Ni3OF5 (P1) by r2SCAN+U -> effective mass of electrons in the [1−10] direction 19 m0
La2IrAgIn (P2_1/m, monoclinic) by r²SCAN -> bare conduction-electron plasma energy Ep 2.60 eV, smallest principal Drude plasma energy ħω_p 2.04 eV, lowest plasmon energy ħω_pl 12.20 eV, solar absorptance αs (opaque) 44 %, luminous transmittance of a 10 nm thick film 28 %, width of the hyperbolic frequency range 0.00 eV
Nb13W3 (Amm2, orthorhombic) by r²SCAN -> volume-normalized absorption cross section of a small nanosphere in water (400–700 nm) 12 μm²/μm³, volume-normalized absorption cross section of a small nanosphere in water (700–1350 nm) 4.7 μm²/μm³
C4H6ClCuN10 (P2/c, monoclinic) by r2SCAN+rVV10 -> copper electric field gradient (Vzz) 4.78 ×10²¹ V/m², η of the EFG at Cu 0.77, Cu quadrupolar coupling constant CQ (absolute value) 25.4 MHz, highest Cu NQR frequency 13.9 MHz, chlorine electric field gradient (Vzz) 9.83 ×10²¹ V/m², η of the EFG at Cl 0.09
K3PbRh3O8 (R-3m, rhombohedral) by HSE -> theoretical band gap 2.5 eV
Ca2Mg5Si8O22(OH)2 (C2/m) by r²SCAN -> VB1–VB2 splitting 0.02 eV
(CH3NH3)2NaRuBr6 (C2/m, monoclinic) by r2SCAN+rVV10 -> hole mass along the b-axis 3.0 m0, mh* along c 4.1 m0, hole effective mass along a 4.8 m0
CrIrTe (Cmcm) by r2SCAN+rVV10 -> elastic stiffness C44 24.5 GPa, elastic stiffness C55 87.6 GPa, elastic stiffness C66 19.6 GPa